Compound, Case, Method, Remark, Thermodynamic transition level ε(+3/+1) relative to the valence band maximum of amorphous InGaZnO4 [eV]
an O vacancy with added H near the interface of amorphous SiO2 on amorphous InGaZnO4 (model 2), 0.5 Å into the amorphous InGaZnO4 from interface 1, TASK, one site in one model; the passivant doesn't stay bonded at the defect; includes a wider rearrangement of the stack; the same calculation in HSE06 missed its lab check, 1.34